Simulation summary

Crystal, Space group, System, Functional, Remark, Result
InNb4SiC2, "P-6m2, #187", "neutral V_Si defect, supercell size: 32 atoms", DFT (r2SCAN), -, DOS within ~0.4 eV of EF 0.449 states/eV per atom
SrMg5Y4, P4/mmm, -, MVS, -, DOS within ~0.4 eV of EF 0.807 states/eV per atom
WNb2HfC3, "R3m, #160", -, rev-vdW-DF2, -, DOS within ~0.4 eV of EF 0.367 states/eV per atom
GaAg3Ba4, "Pmm2, #25", "neutral V_Ba defect (next to 6 Ag and 1 Ga), supercell size: 32 atoms", DFT (r2SCAN), -, DOS within ~0.4 eV of EF 0.753 states/eV per atom
Al8Cu2Ni3Rh3, "P4/mmm, #123", "neutral Rh_Al defect (14-fold site), supercell size: 32 atoms", DFT (PBEsol), -, DOS within ~0.4 eV of EF 0.434 states/eV per atom
In3Te4, R-3m, "Ge substituting for In (site 1 of 2), 1 in 12", r2SCAN+SOC, -, DOS within ~0.4 eV of EF 0.226 states/eV per atom
Au2CaSr2, "P4/mbm, #127", "neutral V_Au defect, supercell size: 40 atoms", DFT (PBEsol), -, DOS within ~0.4 eV of EF 0.600 states/eV per atom
Al2CuCo2, "R-3m, #166", -, DFT (r2SCAN), -, DOS within ~0.4 eV of EF 0.582 states/eV per atom; spin polarisation near the Fermi level -39.60 %; highest spin magnetic moment among all atomic sites 1.605 Bohr magnetons
Sc2Ir3Rh3B4, P2/m, "Pt substituting for Rh (site 1 of 3), 1 in 6", BLYP, -, DOS within ~0.4 eV of EF 0.415 states/eV per atom
Bi4Sc5Te, "I4/m, #87", "neutral V_Sc defect (next to 5 Bi and 1 Te), supercell size: 30 atoms", N12, -, DOS within ~0.4 eV of EF 0.336 states/eV per atom
CuPt2, "P3m1, #156", -, SOGGA11, -, DOS within ~0.4 eV of EF 0.854 states/eV per atom
Ga5Mg2, "I4/mmm, #139", "neutral V_Ga defect (9-fold site), supercell size: 28 atoms", DFT (PBEsol), -, DOS within ~0.4 eV of EF 0.342 states/eV per atom
NiSi, "Pmmn, #59", "Ga_Si defect, substituted fraction x = 1/16", DFT (r2SCAN), -, DOS within ~0.4 eV of EF 0.235 states/eV per atom
L1₂-ordered AgPt3, -, "Re_Pt defect, substituted fraction x = 1/24", DFT (LDA), -, DOS within ~0.4 eV of EF 0.876 states/eV per atom
BiCuAuIn, "P3m1, #156", -, r2SCAN-L, -, DOS within ~0.4 eV of EF 0.375 states/eV per atom
Zn12Y, "C2/m, #12", "Mg_Zn defect (site 3 of 3), substituted fraction x = 1/24", SOGGA, -, DOS within ~0.4 eV of EF 0.230 states/eV per atom
MoW2Ta2N5, "P-6m2, #187", -, hybrid DFT (HSE06), -, DOS within ~0.4 eV of EF 0.293 states/eV per atom
CuPd3Ba8, "R-3m, #166", "Li_Pd defect, substituted fraction x = 1/6", DFT (PBEsol), -, DOS within ~0.4 eV of EF 0.852 states/eV per atom
Zn2Pt9Nb, "P4/mmm, #123", "neutral V_Pt defect (site 3 of 4), supercell size: 24 atoms", DFT (PBEsol), -, DOS within ~0.4 eV of EF 0.651 states/eV per atom
NiCo3La2Si4, "P-4m2, #115", "neutral V_Co defect (site 1 of 3), supercell size: 30 atoms", r2SCAN+rVV10, doubtful, DOS within ~0.4 eV of EF 0.596 states/eV per atom; spin polarisation near the Fermi level 12.05 %; total spin magnetic moment of the cell 6.141 Bohr magnetons; highest spin magnetic moment among all atomic sites 1.197 Bohr magnetons
Sc3MnAl3Si2, P31m, "Sn substituting for Si, 1 in 6", optB88-vdW, not the ground state, DOS within ~0.4 eV of EF 0.533 states/eV per atom; spin polarisation near the Fermi level -42.72 %; total spin magnetic moment of the cell 4.186 Bohr magnetons; highest spin magnetic moment among all atomic sites 1.689 Bohr magnetons
LaNiSb, P63/mmc, -, r2SCAN+SOC, -, DOS within ~0.4 eV of EF 0.511 states/eV per atom
In3Au4Sb3, "P3m1, #156", "Cd_Au defect (site 3 of 4), 8.33% Cd-doped", OFR2, doubtful, DOS within ~0.4 eV of EF 0.372 states/eV per atom
Er2Ru3AuSn2, P-4m2, -, DFT (PBEsol), -, DOS within ~0.4 eV of EF 1.565 states/eV per atom; spin polarisation near the Fermi level -72.14 %; highest spin magnetic moment among all atomic sites 2.700 Bohr magnetons; alloy formation enthalpy from the Fm-3m parent compounds ErAu2Sn and ErRu2Sn 48.51 meV per atom
Y6P5Bi, C2/m, -, DFT (r2SCAN), -, DOS within ~0.4 eV of EF 0.107 states/eV per atom
NbZr2Hf2N5, "C2, #5", -, r2SCAN+SOC, -, DOS within ~0.4 eV of EF 0.345 states/eV per atom
Ag5Cu2Al7, P-6m2, "Si substituting for Al (site 1 of 4), 3.57% Si", DFT (LDA), -, DOS within ~0.4 eV of EF 0.275 states/eV per atom
AlZr3C2 MAX phase, "P63/mmc, #194", "Pb_Zr defect (6-fold site), substituted fraction x = 1/18", DFT (r2SCAN), -, DOS within ~0.4 eV of EF 0.323 states/eV per atom
InFe2Ba3O9, "P-3m1, #164", "Ga_Fe defect, substituted fraction x = 1/4", r2SCAN+rVV10, -, DOS within ~0.4 eV of EF 0.311 states/eV per atom; spin polarisation near the Fermi level -19.36 %; total spin magnetic moment of the cell 9.739 Bohr magnetons; highest spin magnetic moment among all atomic sites 2.768 Bohr magnetons
Al3GaRh4, "P4/mmm, #123", "Ru_Rh defect, substituted fraction x = 1/16", r2SCAN+SOC, -, DOS within ~0.4 eV of EF 0.261 states/eV per atom
Ta5Mo3, I4mm, "V substituting for Ta (site 1 of 4), 1 in 20", DFT (r2SCAN), -, DOS within ~0.4 eV of EF 0.870 states/eV per atom
CuMg7O8, "P4/mmm, #123", "neutral V_Mg defect (site 1 of 4), supercell size: 32 atoms", DFT (LDA), "doubtful: a missing or small moment may come from starting with too little spin, or none", DOS within ~0.4 eV of EF 0.067 states/eV per atom